When a C atom (in a molecule with no bond to the surface; bonded to O and Co; one of 6 alike) of intact adsorbed dicobalt hexacarbonyl tert-butylacetylene on amorphous SiO2 bearing 4.1 OH groups per square nanometer (coverage 0.69 per nm²) is calculated with PBEsol ΔSCF on r2SCAN+rVV10 geometries (remark: not checked against measurements; one small patch, and a learned potential made the glass; the surface is metastable, as it has a lower form; less sure, as electrons probably drifted into a level that the hole pulls down), the core-level C 1s binding-energy shift (relative to C bonded to O and Co in gaseous CCTBA, a mean over 6 such atoms) is -0.59 eV.
When a C atom (in C6H6N; bonded to H and 2 C; one of 4 alike) of the adsorbed product of the step OH* + aniline → NHPh* + H2O on hydroxylated monoclinic ZrO2 (-111) facet with 4.5 μ-OH groups per nm² (coverage 0.75 per nm²) is calculated with r2SCAN ΔSCF on r2SCAN+rVV10 geometries (remark: not checked against measurements; the product may have lower forms), the core-level C 1s binding-energy shift (relative to C bonded to H and 2 C in gaseous aniline, C-C 1.39 to 1.40 Å) is -1.08 eV, the initial-state part of the C 1s shift (relative to C bonded to H and 2 C in gaseous aniline, C-C 1.39 to 1.40 Å) is 0.23 eV and the final-state (screening) part of the C 1s shift (relative to C bonded to H and 2 C in gaseous aniline, C-C 1.39 to 1.40 Å) is -1.31 eV.
We ran r2SCAN ΔSCF on r2SCAN+rVV10 geometries on a C atom (bonded to 3 H and C; C-C 1.48 Å) of intact adsorbed acetylacetone (enol) on fluorinated anatase TiO2 (101) with 5.2 terminal F per nm² plus 5.2 bridging F per nm² (coverage 0.86 per nm²) (remark: not checked against measurements; a bond of the surface opens) and found that its C 1s binding energy shift relative to C bonded to 3 H and C in gas-phase Hacac (1.49 Å from its heavy neighbor) is 0.93 eV, its initial-state part of the C 1s shift (relative to C bonded to 3 H and C in gaseous Hacac, 1.49 Å from its heavy neighbour) is 2.04 eV and its final-state (screening) part of the C 1s shift (relative to C bonded to 3 H and C in gaseous Hacac, 1.49 Å from its heavy neighbour) is -1.11 eV.
We ran r2SCAN ΔSCF on r2SCAN+rVV10 geometries on a C atom (in C14H20HfO; bonded to 2 C and Hf, and to Mo of the surface) of reacted Hf(MeCp)2Me(OMe) (rearranged) on adsorbate-free Mo(110) (coverage 0.65 per nm²) (remark: not checked against measurements; other products may be lower) and found that its core-level C 1s binding-energy shift (relative to C bonded to H, 2 C and Hf in gaseous Hf(MeCp)2Me(OMe), a mean over 4 such atoms, after adding the adsorbate-free surface's work function) is -1.93 eV, its initial-state part of the C 1s shift (relative to C bonded to H, 2 C and Hf in gaseous Hf(MeCp)2Me(OMe), a mean over 4 such atoms, after adding the adsorbate-free surface's work function) is 1.00 eV and its final-state (screening) part of the C 1s shift (relative to C bonded to H, 2 C and Hf in gaseous Hf(MeCp)2Me(OMe), a mean over 4 such atoms, after adding the adsorbate-free surface's work function) is -2.93 eV.